- Sc3InN2 [P63/mmc]: linear response in r²SCAN electron-phonon coupling λ 0.28
- MoB [I41/amd]: linear response in r²SCAN electron-phonon coupling λ 0.40
- La4P3Br [Cmmm, orthorhombic]: linear response in r²SCAN electron-phonon coupling λ 0.25
- L12 ScAl3 [Pm-3m]: linear response in r²SCAN electron-phonon coupling λ 0.20
- PdAl2 [Fm-3m, cubic]: linear response in r²SCAN electron-phonon coupling λ 0.42
- ZrNb2C2 [R-3m, rhombohedral], spin-orbit: if heavy: linear response in r²SCAN electron-phonon coupling λ 0.24
- Ti3SiO [Cmcm, orthorhombic]: linear response in r²SCAN electron-phonon coupling λ 0.26
- Mg2In7 [P-31m, trigonal]: linear response in r²SCAN electron-phonon coupling λ 0.899
- Sc2ZnS [Cmcm, orthorhombic]: linear response in r²SCAN electron-phonon coupling λ 0.48
- TiSn2 [Fddd, orthorhombic]: linear response in r²SCAN electron-phonon coupling λ 0.71
- In2Ti5N3 [R-3m, rhombohedral]: linear response in r²SCAN electron-phonon coupling λ 0.53
- α-Mg, spin-orbit: if heavy: linear response in r²SCAN electron-phonon coupling λ 0.23; vs experiment: electron–phonon coupling constant = 0.28 (point-contact (transport-like) lambda, free-electron model, point-contact spectroscopy)
- La5Zn2O2 [Ima2, orthorhombic]: linear response in r²SCAN electron-phonon coupling λ 0.517
- Sc3GeSe2 [Immm, orthorhombic]: linear response in r²SCAN electron-phonon coupling λ 0.22
- Hf2CS MAX phase: linear response in r²SCAN electron-phonon coupling λ 0.16
- Zr2TaC2 [P-3m1]: linear response in PBEsol electron-phonon coupling λ 0.37